DFT results

According to HISS, an O vacancy near the interface of monoclinic HfO2 with its (001) face on amorphous SiO2 (d = 1.9 Å from interface 2 into a-SiO2, local coordination 2 × Si) (remark: one site in one model; a nearby site is lower; a lower state of another sort isn't counted; the same calculation in HSE06 missed its lab check) has an ε(+2/0) − E_VBM (monoclinic HfO2) of 3.13 eV.